First-principles data

Calculations on Pt5Cd2AlSi7 in R3m with r2SCAN yield a mean atomic volume of 17.0 Å³ per atom.
Calculations on Ru2Si in P-62m with r2SCAN yield a mean energy for a set of vacant lattice sites of 0.85 eV.
With r2SCAN, we obtain for FeRu3Al4 in Im-3m a formation energy from the elements of -0.62 eV/atom.
With r2SCAN, we obtain for the (012) face of MgCr3N4 in P2_1/m a surface energy γ of 1.32 J/m^2.